Computed values

Compound	Space group	Case	Theory	Remark	Result
BeZnTe2	Pmc2_1	neutral Zn antisite on the Te site (site 1 of 2), supercell of 32 atoms	DFT (PBEsol)	-	net spin moment of the cell 2 μB
hexagonal MnCoGe	-	substitutional Au on the Co site, 1 of 12 replaced	r2SCAN meta-GGA	doubtful	net spin moment of the cell 51.54 μB
half-Heusler LiMgN	-	substitutional Cd on the Li site, 1 of 16 replaced	HSE06 hybrid DFT	doubtful	net spin moment of the cell 0.000 μB; largest spin moment on one atom 0.000 μB
GdNbO4	C2/c	C substituting for O (3-fold site), 1 in 16	DD-RSH-CAM	-	net spin moment of the cell 30 μB; largest spin moment on one atom 7.011 μB
Be8PO7	Cc	intermediate pair configuration	TPSS	-	net spin moment of the cell 2 μB; largest spin moment on one atom 0.339 μB
BeZn3Te4	P3m1	substitutional Cl on the Te site (site 3 of 4), 1 of 16 replaced	DFT (PBEsol)	doubtful: the moment doesn't fit the electron count, so bands are partly filled on this k-mesh	net spin moment of the cell 0.557 μB; largest spin moment on one atom 0.046 μB
MgSc2SnN4	Pmm2	Cd substituting for Sc (site 1 of 2), 1 in 8	DFT (PBEsol)	doubtful: the moment doesn't fit the electron count, so bands are partly filled on this k-mesh	net spin moment of the cell 0.629 μB; largest spin moment on one atom 0.112 μB
Cs2NbSBr5	I4mm	neutral Br vacancy defect (site 1 of 2), supercell of 36 atoms	DFT (PBEsol)	-	net spin moment of the cell 1 μB; largest spin moment on one atom 0.260 μB
AuPO4	C2/c	substitutional Ge on the Au site, 1 of 6 replaced	DFT (PBEsol)	-	net spin moment of the cell 1 μB; largest spin moment on one atom 0.480 μB
O1-NiO2	P-3m1	substitutional Mg on the Ni site, 1 of 9 replaced	r2SCAN+D3(BJ)	-	net spin moment of the cell 2 μB; largest spin moment on one atom 0.269 μB
fergusonite LuNbO4	C2/c	Mn substituting for Nb, 12.5% Mn	DFT (PBEsol)	-	net spin moment of the cell 2 μB; largest spin moment on one atom 1.502 μB
Al2CS	P-4m2	substitutional Hg on the Al site, 1 of 16 replaced	DFT (PBEsol)	doubtful	net spin moment of the cell 0.329 μB; largest spin moment on one atom 0.040 μB